formula & space group & system & method & remark & top optical phonon [cm⁻¹] \\
\hline
K2AgIrCl6 & P-3m1 & +1% uniaxial strain along [1-100], other dimensions held & SOGGA11 & without LO-TO splitting & 308 \\
Mo$_{3}$Al$_{2}$ & P4/mbm & - & PET-MAD-S 1.6 (machine-learned potential) & without LO-TO splitting & 528 \\
WAl & P4/mmm & fixed TiAl cell & DFT-PBEsol & without LO-TO splitting & 329 \\
In$_{3}$TiRh$_{4}$ & P4/mmm & - & DFT-HSE06 & without LO-TO splitting & 245 \\